Formula  Space group  System  Theory  Remark  Surface energy σ [J/m^2]
Bi4PO4Cl (010) surface  #12  5.7 Å film  MACE-MPA-0+D3(BJ) (machine-learned potential)  -  0.73
Hf2NbTi2C5  Imm2  (010) surface, 4.5 Å film  GGA-PBEsol  -  2.01
TiSi  Cmmm  (100) surface, 5.4 Å film  GGA-PBEsol  -  1.81
Mg2CdZnO4  P4mm  (110) surface, 4.4 Å film  GGA-PBE  -  0.62
chalcopyrite CdGeAs2 (110) surface  #122  4.2 Å film  GGA-PBEsol  -  0.49
ZnHgBeTe3 (010) surface  #8  4.3 Å film  GGA-PBEsol  -  0.25
TiHfN2 (001) surface  #59  5.3 Å film  GGA-PBE  -  2.21
IrPtSi2  P21/m  (010) surface, 5.3 Å film  MACE-MPA-0 (machine-learned potential)  -  1.78
CdMgTe2 (11-20) surface  #160  11.4 Å film  PET-OMAD-S (machine-learned potential)  -  0.30
CoNi2Si6  P-3m1  (10-10) surface, 6.6 Å film  MACE-MPA-0 (machine-learned potential)  -  1.43
Ruddlesden-Popper TiSr2O4 (001) surface  #139  18.8 Å film  GGA-PBEsol  -  0.72
CuBS2 (110) surface  #122  3.6 Å film  PBE+U  doubtful: it includes the strain energy of another functional's geometry  0.15